compound  theory  remark  result
reaction RhCp(CO)2* + O* → Rh(cyclo[CCHCHCHCH])(CO)2* + OH* on Rh(111)  harmonic transition-state theory on RPBE//rev-vdW-DF2  -  log10 of the forward rate constant in site⁻¹ s⁻¹ at 200 °C and unit coverages -0.7; log10 of the forward rate constant in site⁻¹ s⁻¹ at 300 °C and unit coverages 1.6; log10 of the forward rate constant in site⁻¹ s⁻¹ at 400 °C and unit coverages 3.3
the reaction CH2N(CH2)CH2C(CH2)O* → CH2C(CH2)O* + CH2NCH2* on Cu(111)  harmonic transition-state theory on rev-vdW-DF2  this method missed its lab check on barriers  log₁₀ of the forward rate constant k_f (s⁻¹) at 200 °C 4.0; log₁₀ of the forward rate constant k_f (s⁻¹) at 300 °C 5.6; log₁₀ of the forward rate constant k_f (s⁻¹) at 400 °C 6.8; 300 °C reverse rate constant per site at unit coverages, log10(k/s⁻¹) 3.9
the reaction MoF4* → MoF3* + F* on Mo(110)  harmonic transition-state theory on rev-vdW-DF2  this method missed its lab check on barriers  log₁₀ of the forward rate constant k_f (s⁻¹) at 200 °C 7.5; log₁₀ of the forward rate constant k_f (s⁻¹) at 300 °C 8.5; log₁₀ of the forward rate constant k_f (s⁻¹) at 400 °C 9.1; 300 °C reverse rate constant per site at unit coverages, log10(k/s⁻¹) 7.4
reaction Ru(C2H5)(Cp)* → Ru(C2H5)* + (Cp)* on Ru(0001)  harmonic transition-state theory on RPBE//rev-vdW-DF2  -  log₁₀ of the forward rate constant k_f (s⁻¹) at 200 °C 8.1; log₁₀ of the forward rate constant k_f (s⁻¹) at 300 °C 9.1; log₁₀ of the forward rate constant k_f (s⁻¹) at 400 °C 9.8; 300 °C reverse rate constant per site at unit coverages, log10(k/s⁻¹) 3.7